Simulation summary

Crystal; Symmetry; Case; Method; Remark; Result
Al2Se5; C2/m; two-dimensional (2D) nanosheet, 1L; TASK; -; computed E_g (direct) 2.274 eV
GaLa3Si (010); P21/m; 7.3 Å thick layer; HSEsol+SOC; -; electron work function 3.4 eV
Nb2VMo; F-43m; -; vdW-DF3-opt1; -; "electronic density of states near the Fermi level (within about 0.2 eV) 1.202 states/eV per atom; mean carrier speed at the Fermi energy 4.897 10⁵ m/s"
GaInSb2; C222; Zn on the In site (site 2 of 2), on 1 of 9 sublattice sites; WC; doubtful: the cells may differ in a second way, such as a distortion that only some of them made, so their differences needn't come from the stated change; electronic density of states near the Fermi level (within about 0.4 eV) 0.428 states/eV per atom
AgTi2; I4/mmm; Ir on the Ti site, on 1 of 18 sublattice sites; r²SCAN; doubtful: this method may have relaxed the cell to another structure than the given one; electronic density of states near the Fermi level (within about 0.4 eV) 0.801 states/eV per atom
PdTl2F6; Fm-3m; (110) surface, 12.1 Å film; r²SCAN; -; specific surface energy 0.2 J m⁻²
Ti2Cl3I3; Amm2; -; HSE06+D3(BJ); doubtful: the cell's symmetry or starting geometry may have kept it from a lower structure; "computed largest eigenvalue gap in the neighborhood of the Fermi level 1.435 eV; computed energy separation between the highest filled and lowest empty states 1.435 eV; maximum spin magnetic moment on a single atom 0.000 μ_B"
Hf4Se (100); I-42d; 12.4 Å thick layer; r²SCAN; -; electronic density of states near the Fermi level (within about 0.2 eV) 0.675 states/eV per atom
In4AlAs3Sb2; R3m; (11-20) surface, 4.4 Å film; GGA-PBEsol; -; valence band maximum below the vacuum level 5.1 eV
TlAgS (010); Pnma; 6.5 Å thick layer; LDA; doubtful: it includes the strain energy of another functional's geometry; specific surface energy 0.4 J m⁻²
Zn2SnAs3; Cc; (010) surface, 18.3 Å film; HISS; doubtful: it includes the strain energy of another functional's geometry; specific surface energy 0.7 J m⁻²
PdAgZn2; P4/mmm; (110) surface, 6.0 Å film; GGA-PBEsol; doubtful; electronic density of states near the Fermi level (within about 0.2 eV) 0.416 states/eV per atom